orthorhombic Ge4Se9 (Pca21), Se-site Br, site 4a at 0.15 0.34 0.48, in the growth that favours it most | r²SCAN+rVV10 with HSE06 band edges | formation energy in the +1 charge state with the Fermi level at the valence band maximum: 0.44 eV | formation energy in the 0 charge state with the Fermi level at the valence band maximum: 1.70 eV | formation energy in the -1 charge state with the Fermi level at the valence band maximum: 2.96 eV
MgGeN2 (I-42d), Al on Mg's site, in equilibrium with the phases into which the crystal would decompose | r²SCAN with HSE06 band edges | formation energy in the +1 charge state with the Fermi level at the valence band maximum: -1.53 eV | formation energy in the 0 charge state with the Fermi level at the valence band maximum: 2.38 eV
Sn2O(CN2) (Pccn), S on N's site, in equilibrium with the phases into which the crystal would decompose | r²SCAN with HSE06 band edges (remark: further charges may be stable) | formation energy in the +1 charge state with the Fermi level at the valence band maximum: 1.47 eV | formation energy in the -1 charge state with the Fermi level at the valence band maximum: 3.74 eV
rhombohedral K2CdSe2O6 (R-3m), H interstitial, in the growth that favours it most | r²SCAN with HSE06 band edges (remark: further charges may be stable) | formation energy in the +1 charge state with the Fermi level at the valence band maximum: -1.40 eV | formation energy in the 0 charge state with the Fermi level at the valence band maximum: 2.04 eV | formation energy in the -1 charge state with the Fermi level at the valence band maximum: 5.35 eV
Ag2CdSnSe2S2 (Fmm2), N on S's site, in the growth that favours it most | r²SCAN+rVV10 with HSE06 band edges | formation energy in the 0 charge state with the Fermi level at the valence band maximum: 4.00 eV | formation energy in the -1 charge state with the Fermi level at the valence band maximum: 4.09 eV
orthorhombic GaBi3S6 (Cmc21), S on the Ga site, in the growth that favours it most | r²SCAN+rVV10 with HSE06 band edges | formation energy in the +3 charge state with the Fermi level at the valence band maximum: -1.83 eV | formation energy in the +1 charge state with the Fermi level at the valence band maximum: 0.10 eV | formation energy in the 0 charge state with the Fermi level at the valence band maximum: 1.37 eV | formation energy in the -1 charge state with the Fermi level at the valence band maximum: 2.28 eV
orthorhombic CoGeTe (Pbca), Te-site I, in the growth that favours it most | r²SCAN with HSE06 band edges | formation energy in the +1 charge state with the Fermi level at the valence band maximum: 1.20 eV | formation energy in the 0 charge state with the Fermi level at the valence band maximum: 1.98 eV
GaP (gallium(III) phosphide), Ga-site Si, in the growth that favours it most | r²SCAN with HSE06 band edges | formation energy in the +1 charge state with the Fermi level at the valence band maximum: -0.83 eV | formation energy in the 0 charge state with the Fermi level at the valence band maximum: 1.19 eV | formation energy in the -1 charge state with the Fermi level at the valence band maximum: 3.68 eV